Rh (space group Fm-3m), Ti on Rh's site at the 1/2⟨110⟩ edge dislocation, Burgers vector 1/2⟨110⟩, line along ⟨112⟩, glide plane (111), one defect per 9.3 Å of line / r2SCAN on PBEsol geometries (remark: this method missed its lab check in other metals) / binding energy to the dislocation (positive if they attract) 0.31 eV